{"formula": "SnGeSi", "sg": "P3m1, #156", "case": "-1% biaxial strain in the (0001) plane", "xc": "DFT-PBEsol", "volume [Å³/atom]": 25.1}
{"formula": "LaAg2Al2", "sg": "I4/mmm", "case": "-0.75% biaxial strain in the (110) plane", "xc": "DFT-HSE06", "volume [Å³/atom]": 21.5}